Formula  Theory  Remark  Energy change on moving the defect from bulk RuAl to the boundary (negative if energetically favourable) [eV]
diffusion of the pair of substitutional P and a vacancy on Ru sites along the Σ7 (321)[-111] symmetric tilt grain boundary in CsCl-type RuAl  RPBE  not checked against measurements; the defect's lowest form includes an antisite, and might come apart  -2.52